Calculated properties

According to r²SCAN, CaNiAgGe (space group P4/nmm) has a nearest neighbours (Ni–Ge) of 2.34 Å, a nearest neighbours (Ag–Ag) of 2.81 Å and a nearest neighbours (Ca–Ge) of 3.06 Å.
According to r2SCAN+rVV10, B2 DySb (remark: elastically unstable) has a density of 8.84 g/cm³.
At the r2SCAN+U level, MgCrBO4 (space group Pnma) shows a nearest neighbours (B–O) of 1.45 Å, a nearest neighbours (Cr–O) of 1.95 Å and a nearest neighbours (Mg–O) of 2.02 Å.
According to r2SCAN+rVV10, C14H18N4O2 (space group P-1) has a mean Bader basin volume (C) of 10.2 Å³, a mean Bader basin volume (H) of 5.1 Å³, a mean Bader basin volume (O) of 19.5 Å³ and a mean Bader basin volume (N) of 13.0 Å³.
According to r²SCAN, Zr2Mn (space group P-3m1) has a states at the Fermi level of 0.67 per eV per atom.
According to r²SCAN, LuSnSbO6 (space group P312) has an electrons per atom (filled shells, O 2p) of 5.0 and a band centre from the valence band top (filled shells, O 2p) of -2.02 eV.
At the r²SCAN level, BaMgAgAu (space group R3m) shows an elastic constant (C11) of 78.0 GPa, an elastic constant (C12) of 35.9 GPa, an elastic constant (C13) of 24.0 GPa, an elastic constant (C33) of 56.2 GPa, an elastic constant (C44) of 14.9 GPa and an elastic constant (C14) of -0.8 GPa.
According to r2SCAN+U, Mo2(PO4)3 (space group P-1) has a Curie Weiss temperature of 12 K.
According to r²SCAN, AuGaSi (space group C2/m) has a width of hyperbolic range of 0.00 eV and a mean interband ε2 from 800 to 2500 nm of 33.
At the r²SCAN level, Sr2Au7Zn (space group P-4m2) shows a unscreened plasma energy of free electrons of 4.44 eV, a least unscreened plasma energy over polarisations of 4.08 eV, a lowest plasmon of 7.22 eV, a plasmonic quality −ε1/ε2 at 633 nm of 1.0, a sunlight absorbed by an opaque piece of 34 % and a daylight through a 10 nm film of 47 %.
At the r²SCAN level, ScTi2SnN (space group P4/mmm) shows a permittivity at 633 nm (ε1) of 2.6 and a permittivity at 633 nm (ε2) of 19.
According to HSE, MnPdTe6 (space group R-3) has a calculated band gap of 0.00 eV.